Computed values

Within r²SCAN, Rb₂MnI₅Br [I4mm, #107] (remark: without LO-TO splitting) is found to have an ω_max(Γ) of 239 1/cm.
rhombohedral perovskite potassium niobium oxide (+4.5% uniaxial strain along [11-20]) was studied in r²SCAN, where its ΔE vs. the undeformed cell equals 10.55 meV atom⁻¹ and its σ_uniaxial (tensile > 0) equals 6.402 GPa.
Within PET-OMAD-S (machine-learned potential), ordered Mg₀.₂₅Cd₀.₇₅S₀.₇₅Se₀.₂₅ [Cm, #8] is found to have a volume per atom of 25.0 Å³ per atom.
Co₃NiMn₄ [Im3̄m, #229] was studied in LDA, where its heat of formation equals 0.18 eV per atom.